{"formula": "Au5Sn", "sg": "R32", "case": "Ta substituting for Au (next to 10 Au and 2 Sn), 1 in 20", "xc": "optB86b-vdW", "remark": "doubtful: it includes the strain energy of another functional's geometry", "substitution energy [eV]": 0.48}
{"formula": "RbLi2AcBi2", "sg": "P-3m1", "xc": "HSE06", "theoretical band gap [eV]": 1.18}
{"formula": "In6Se3S2", "sg": "C2/m, No. 12", "case": "neutral S self-interstitial, supercell of 33 atoms", "xc": "r²SCAN", "largest shift of a host atom [Å]": 1.781}
{"formula": "Pd7Au2", "sg": "P-31m, No. 162", "case": "neutral antisite Pd on the Au sublattice, Au-rich environment, 27 atoms per supercell", "xc": "r²SCAN", "formation energy [eV]": 0.19}
{"formula": "β-BeO", "case": "Si dopant on a Be site, 1/16 substitution", "xc": "r²SCAN", "onset of strong absorption (10 per μm) [eV]": 4.032, "reflectance at 589 nm [%]": 7.935, "refractive index at 589 nm": 1.784, "extinction coefficient at 589 nm": 0.000, "refractive index at 193 nm": 1.831, "extinction coefficient at 193 nm": 0.047}
{"formula": "BiIn2SbTe6", "sg": "Cm, No. 8", "case": "neutral interstitial Cu, supercell of 30 atoms", "xc": "r2SCAN+D3(BJ)", "theoretical gap between filled and empty levels [eV]": 0.000}
{"formula": "Ag3In2Sn2", "sg": "C2/m", "xc": "GGA-PBEsol", "remark": "without LO-TO splitting", "highest zone-center phonon frequency [cm-1]": 154}
{"formula": "Ca2MoO5", "sg": "C2, No. 5", "xc": "HSEsol", "theoretical smallest direct gap [eV]": 4.545}